Calculated properties

Compound & Symmetry & System & Functional & Result \\
\hline
BaNb2O6Sr & P4/mmm & under 10 GPa & DFT-r2SCAN & density of states within about 0.2 eV of the Fermi level 0.240 states/eV per atom \\
Co7Ru & Im-3m & - & DFT-PBE & net magnetic moment 1.70 μB per atom \\
B2 AuLi & - & shear strain of +1.2% between the [001] and [110] directions & PET-OMat-S (machine-learned potential) & energy relative to the unstrained cell 0.251 meV/atom; shear stress 0.444 GPa \\
P2PbSi & P3m1 & - & optB88-vdW & formation energy 0.05 eV per atom \\
N2TiZr & P-6m2 & - & DFT-r2SCAN & volume 10.8 Å³ per atom \\
Cu2AlGaO4 & P-3m1 & -1% biaxial strain in the (0001) plane & DFT-PBE & volume 10.6 Å³ per atom \\
LuO8ScTa2 & Cm & -3% uniaxial strain parallel to [100] & MS2 & theoretical band gap 3.81 eV \\
Al2Ge2O5 & P-3m1 & lattice fixed to that of Ge2Ga2O5 & r2SCAN+rVV10 & mean electron effective mass 0.66 electron masses \\